[DFT-PBE] RhPd (space group Pmmm), superlattice period 3 + 3: mean distance from Rh to its 12 nearest neighbours = 2.729 Å